DFT (r2SCAN) run on rhombohedral Sr₃SbO₆ (R3̄, #148), Hf atom occupying a Sr lattice site (HfSr) (site 1 of 2), 1 out of 12 finished: lattice constant a = 5.932 Å, lattice constant c = 14.43 Å, mean distance from the doped site to its 6 nearest neighbours = 2.101 Å, change in volume per atom = -5.100 %
DFT (r2SCAN) run on Cu4Ga3AlO8 (P2/m) finished: lattice constant a = 5.090 Å, lattice constant b = 2.935 Å, lattice constant c = 11.40 Å
DFT (r2SCAN) run on tetragonal In₄SnTe₅ (I4/mmm, #139) finished: lattice constant a = 4.425 Å, lattice constant c = 31.36 Å, density = 6.576 g/cm³, mean distance to the nearest neighbour = 3.128 Å, shortest distance between two atoms = 3.127 Å
DFT (r2SCAN) run on trigonal Zr₃IrRhAuZn₃ (P3, #143) finished: lattice constant a = 7.277 Å, lattice constant c = 3.389 Å
DFT (r2SCAN) run on Ba6Ag5Ga (C2/m) finished: lattice constant a = 10.03 Å, lattice constant b = 17.28 Å, lattice constant c = 5.761 Å
DFT (r2SCAN) run on monoclinic HfGeO₄ (hafnium germanate) (C2/c, #15), Bi atom occupying a Hf lattice site (BiHf), 1 out of 4 finished: lattice constant a = 6.919 Å, lattice constant b = 10.69 Å, lattice constant c = 4.891 Å, mean distance from the doped site to its 8 nearest neighbours = 2.315 Å, change in volume per atom = 3.714 %
DFT (r2SCAN) run on tetragonal VRu₂Zn (P4/mmm, #123), Hf atom occupying a vanadium lattice site (Hf_V), 25% Hf-doped finished: lattice constant a = 3.050 Å, lattice constant c = 5.913 Å, mean distance from the doped site to its 8 nearest neighbours = 2.671 Å, change in volume per atom = 3.375 %
hybrid DFT (HSE06) run on tetragonal Li₂SnF₆ (lithium hexafluorostannate) (P4₂/mnm, #136) finished: lattice constant a = 4.732 Å, lattice constant c = 9.199 Å, density = 3.976 g/cm³, mean distance to the nearest neighbour = 1.984 Å, shortest distance between two atoms = 1.975 Å